Crystal	Case	Theory	Remark	Result
AlCl/Mo(321)	cell cross-section 1.11 nm^2	rev-vdW-DF2	-	electron work function at a surface coverage of 0.9 nm⁻² 4.39 eV; q<sub>Bader</sub> per adsorbate (average, 0.9 nm⁻²) 0.06 e; electron work function at a surface coverage of 1.8 nm⁻² 4.33 eV; q<sub>Bader</sub> per adsorbate (average, 1.8 nm⁻²) 0.05 e; electron work function at a surface coverage of 2.7 nm⁻² 4.28 eV; q<sub>Bader</sub> per adsorbate (average, 2.7 nm⁻²) 0.04 e
H atom elimination from NH<sub>2</sub>OH upon gas-phase electron capture to leave the HONH⁻ anion	parent molecule: hydroxylamine	CCSD(T)//ωB97X-D3(BJ)	not checked against measurements	reaction threshold energy from thermochemistry at 0 K 3.50 eV